Simulation summary

ωB97M-V//ωB97X-D3(BJ) predicts that the gas-phase dissociation HfCl(NMe2)3 → Hf(NMe2)3 + Cl (remark: not checked against measurements) has a 0 K bond dissociation energy of 5.74 eV. B2GP-PLYP-D3(BJ)//ωB97X-D3(BJ) predicts that the unimolecular decomposition of Si2H3(g) to SiHSiH(g) and H(g) (parent molecule: disilenyl radical) (remark: not checked against measurements) has a 0 K bond dissociation energy of 2.16 eV. CCSD(T)//ωB97X-D3(BJ) predicts that the gas-phase dissociation AlMe(CF3) → AlMe + CF3 (remark: not checked against measurements) has a 0 K bond dissociation energy of 1.83 eV. r²SCAN-D4//ωB97X-D3(BJ) predicts that the unimolecular decomposition of GeCl2Br2(g) to GeClBr2(g) and Cl(g) (remark: not checked against measurements) has a 0 K bond dissociation energy of 3.59 eV. PBE0-D3(BJ)//ωB97X-D3(BJ) gives the gas-phase dissociation SnHMe2 → SnMe2 + H (remark: not checked against measurements) a 0 K bond dissociation energy of 1.94 eV. PBE0-D3(BJ)//ωB97X-D3(BJ) gives the unimolecular decomposition of SbClBr2(g) to SbClBr(g) and Br(g) (remark: not checked against measurements) a 0 K bond dissociation energy of 2.80 eV. B2GP-PLYP-D3(BJ)//ωB97X-D3(BJ) predicts that the gas-phase dissociation tBu-amd → (CH3)2CNC(CH3)NC(CH3)3 + CH3 (parent molecule: the neutral radical of the N,N'-di-tert-butylacetamidinato ligand) (remark: not checked against measurements) has a 0 K bond dissociation energy of 0.51 eV. B2GP-PLYP-D3(BJ)//ωB97X-D3(BJ) predicts that the gas-phase dissociation BMeEt → BEt + CH3 (remark: not checked against measurements) has a 0 K bond dissociation energy of 3.28 eV. ωB97M-V//ωB97X-D3(BJ) predicts that the reaction GaH2(NH2)(g) → GaH2(g) + NH2(g) (remark: not checked against measurements) has a 0 K bond dissociation energy of 3.96 eV. PBE0-D3(BJ)//ωB97X-D3(BJ) predicts that the gas-phase dissociation Al(allyl)Me2 → AlMe2 + allyl (remark: not checked against measurements) has a 0 K bond dissociation energy of 2.79 eV. B2GP-PLYP-D3(BJ)//ωB97X-D3(BJ) gives the unimolecular decomposition of PH2I(g) to PH2(g) and I(g) (remark: not checked against measurements) a 0 K bond dissociation energy of 2.07 eV. r²SCAN-D4//ωB97X-D3(BJ) predicts that the gas-phase dissociation InCl2(dmae) → InCl2 + dmae (dmae: 2-dimethylaminoethoxo) (remark: not checked against measurements) has a 0 K bond dissociation energy of 3.57 eV. B2GP-PLYP-D3(BJ)//ωB97X-D3(BJ) gives the gas-phase dissociation ZnCl(StBu) → Zn(StBu) + Cl (remark: not checked against measurements) a 0 K bond dissociation energy of 4.44 eV. CCSD(T)//ωB97X-D3(BJ) predicts that the unimolecular decomposition of CoCl(OH)(g) to Co(OH)(g) and Cl(g) (remark: not checked against measurements) has a 0 K bond dissociation energy of 4.58 eV. CCSD(T)//ωB97X-D3(BJ) gives the gas-phase dissociation WO(NMe2) → WO + NMe2 (remark: not checked against measurements; a ground state's spin is unsure) a 0 K bond dissociation energy of 3.45 eV. B2GP-PLYP-D3(BJ)//ωB97X-D3(BJ) gives the gas-phase dissociation CClI2 → CI2 + Cl (remark: not checked against measurements) a 0 K bond dissociation energy of 3.11 eV. CCSD(T)//ωB97X-D3(BJ) predicts that the gas-phase dissociation SiH3(CH2Ph) → SiH3 + CH2Ph (remark: not checked against measurements) has a 0 K bond dissociation energy of 3.22 eV. B2GP-PLYP-D3(BJ)//ωB97X-D3(BJ) gives the gas-phase dissociation SnH3(OMe) → SnH3 + OCH3 (remark: not checked against measurements) a 0 K bond dissociation energy of 3.31 eV. PBE0-D3(BJ)//ωB97X-D3(BJ) predicts that the gas-phase dissociation GeH3(iBu) → GeH2(iBu) + H (remark: not checked against measurements) has a 0 K bond dissociation energy of 3.44 eV. PBE0-D3(BJ)//ωB97X-D3(BJ) predicts that the gas-phase dissociation AlPhCl → AlCl + Ph (remark: not checked against measurements) has a 0 K bond dissociation energy of 1.97 eV. B2GP-PLYP-D3(BJ)//ωB97X-D3(BJ) predicts that the gas-phase dissociation SiHMeCl2 → SiHCl2 + CH3 (remark: not checked against measurements) has a 0 K bond dissociation energy of 3.87 eV. B2GP-PLYP-D3(BJ)//ωB97X-D3(BJ) gives the gas-phase dissociation SnMe2(tBu) → SnMe(tBu) + CH3 (remark: not checked against measurements) a 0 K bond dissociation energy of 1.65 eV. B2GP-PLYP-D3(BJ)//ωB97X-D3(BJ) gives the gas-phase dissociation SiH2(NMe2)2 → SiH2(NMe2) + NMe2 (remark: not checked against measurements) a 0 K bond dissociation energy of 3.93 eV. r²SCAN-D4//ωB97X-D3(BJ) gives the gas-phase dissociation Si(O)MeCl → SiMeCl + O (remark: not checked against measurements) a 0 K bond dissociation energy of 6.30 eV.